Computed values

crystal; symmetry; case; method; work function [eV]
Zr3Ga5; Cmcm, #63; (111) face; r2SCAN meta-GGA; 4.43
Lu5Ge3; P6_3/mcm, #193; (0001) face; r2SCAN meta-GGA; 2.58
Ti8W7; P42/mnm; (301) surface; r2SCAN meta-GGA; 3.75
WFeB; Pnma, #62; (112) face; r2SCAN meta-GGA; 4.72
Cu4Al; P2_13, #198; (110) face; r2SCAN meta-GGA; 4.67
BaMg5Tl2; Immm, #71; (011) face; r2SCAN meta-GGA; 2.61
Nd2ScSi2; P4/mbm, #127; (100) face; r2SCAN meta-GGA; 3.36
ThNiAs2; P4/nmm; (112) surface; r2SCAN meta-GGA; 3.95
PrFe4B4; P4_2/n, #86; (100) face; r2SCAN meta-GGA; 2.84
Y2Mo3Si4; P2_1/c, #14; (011) face; r2SCAN meta-GGA; 3.44
CaBi2; Cmcm, #63; (101) face; r2SCAN+rVV10; 3.71
Co6AlGe; P4/mmm, #123; (001) face; r2SCAN meta-GGA; 4.34
Ca3Hg2; P4/mbm, #127; (210) face; r2SCAN meta-GGA; 2.85
Pm2YSi2; P4/mbm, #127; (201) face; r2SCAN meta-GGA; 3.46
CaAuIn; Pnma, #62; (101) face; r2SCAN meta-GGA; 3.04
LaGa2Al2; I4/mmm, #139; (103) face; r2SCAN meta-GGA; 3.90
ThCuAs2; P4/nmm, #129; (101) face; r2SCAN meta-GGA; 4.36
SrCd2Ga2; I4/mmm; (110) surface; r2SCAN meta-GGA; 3.66
Mn4FeGe3; P-31m; (2-1-12) surface; r2SCAN meta-GGA; 4.30
VPd2; Immm, #71; (015) face; r2SCAN meta-GGA; 4.50
TiW4; C2/m; (20-1) surface; r2SCAN meta-GGA; 4.32
Y2Si; I4/mmm, #139; (112) face; r2SCAN meta-GGA; 3.54
MnNi3Ge2; P6_3/mmc, #194; (0001) face; r2SCAN meta-GGA; 4.69
SrAu2Al2; I4/mmm, #139; (102) face; r2SCAN meta-GGA; 3.47